first intermediate in the aqueous cleavage of the Si-Ge bond of SiH3-GeH3 (a cluster model of SiGe) by F⁻ with NH4⁺, 3 further explicit waters, etchant at 1 mol/L, its parts already together, associative path; at this point: adduct / ωB97M-V/SMD//B3LYP-D4 / Wiberg bond order between the central Si and the leaving Ge 0.77 / central Si atomic charge (IAO) 0.72 e / IAO-derived partial atomic charge on the Ge being displaced 0.01 e / WBI(Si–F, new bond) 0.33
first transition state in the aqueous cleavage of the Si-Ge bond of Si(GeH3)3-GeH3 (a cluster model of SiGe) by F⁻ with NH4⁺, 3 further explicit waters, etchant at 1 mol/L, its parts already together, associative path; at this point: Si-F forms / ωB97M-V/SMD//B3LYP-D4 / Wiberg bond order between the central Si and the leaving Ge 0.97 / central Si atomic charge (IAO) 0.21 e / IAO-derived partial atomic charge on the Ge being displaced 0.23 e / Si-F Wiberg bond order (forming bond) 0.15
first intermediate in the aqueous cleavage of the Si-Ge bond of Si(GeH3)(OH)F-GeH3 (a cluster model of SiGe) by F⁻, 3 further explicit waters, etchant at 1 mol/L, associative path; at this point: adduct / ωB97M-V/SMD//B3LYP-D4 / Wiberg bond order between the central Si and the leaving Ge 0.89 / central Si atomic charge (IAO) 1.26 e / IAO-derived partial atomic charge on the Ge being displaced 0.12 e
the intermediate in the aqueous oxidation of the Si-Ge bond of SiH(GeH3)(OH)-GeH3 (a cluster model of SiGe) by H2O2 with NH3, 3 further explicit waters, etchant at 1 mol/L, its parts already together, multistep oxidation; at this point: adduct / ωB97M-V/SMD//B3LYP-D4 / Wiberg bond order between the central Si and the leaving Ge 0.92 / central Si atomic charge (IAO) 0.84 e / IAO-derived partial atomic charge on the Ge being displaced 0.14 e
Int-1 of uncatalysed aqueous hydrolysis of Si–Ge in the SiGe model cluster SiF3–Ge(SiH3)3, 3 further explicit waters, in pure water, associative path; at this point: adduct / ωB97M-V/SMD//B3LYP-D4 / Wiberg bond order between the central Si and the leaving Ge 0.84 / central Si atomic charge (IAO) 1.72 e / IAO-derived partial atomic charge on the Ge being displaced -0.39 e / WBI(Si–O, new bond) 0.67
first transition state (TS1) in the aqueous reaction of F⁻ with SiH2(GeH3)-GeH3 (SiGe model cluster, Si-Ge scission), 1 further explicit water, etchant at 1 mol/L, associative path; at this point: Si-F forms / ωB97M-V/SMD//B3LYP-D4 / Wiberg bond order between the central Si and the leaving Ge 0.99 / central Si atomic charge (IAO) 0.41 e / IAO-derived partial atomic charge on the Ge being displaced 0.23 e / Si-F Wiberg bond order (forming bond) 0.11
reaction intermediate for Si–Ge bond cleavage by F⁻ in SiH2(GeH3)-GeH3 (SiGe cluster model) in aqueous solution, no further explicit waters, etchant at 1 mol/L, associative path; at this point: adduct / ωB97M-V/SMD//B3LYP-D4 / Wiberg bond order between the central Si and the leaving Ge 0.69 / central Si atomic charge (IAO) 0.69 e / IAO-derived partial atomic charge on the Ge being displaced -0.06 e / WBI(Si–F, new bond) 0.37
the second intermediate in the aqueous cleavage of the Si-Ge bond of SiH2(GeH3)-GeH3 (a cluster model of SiGe) by HF2⁻, no further explicit waters, etchant at 1 mol/L, associative path; at this point: with the bond broken and a new group on the center / ωB97M-V/SMD//B3LYP-D4 / Wiberg bond order between the central Si and the leaving Ge 0.06 / central Si atomic charge (IAO) 0.90 e / IAO-derived partial atomic charge on the Ge being displaced -0.23 e / WBI(Si–F, new bond) 0.56